First-principles data

Calculations on an H atom (neighbours Zn at 1.75 Å (which has 4 O), In at 1.95 Å (5 O); nearest O at 2.62 and 2.65 Å) at interstitial H (charge -1; as H on metal; nearest metals Zn at 1.8 Å, In at 1.9 Å, Ga at 2.6 Å, Zn at 2.7 Å and Ga at 3.4 Å) in reduced-density amorphous InGaZnO$_{4}$ (ρ = 5.53 g cm⁻³) with LAK on r2SCAN geometries (remark: such values missed their lab check, which had only other elements; a learned potential made the glass; usually not the lowest form at this charge) yield a quadrupolar coupling C_Q(²H) of 0.062 MHz and a η (EFG) of 0.12.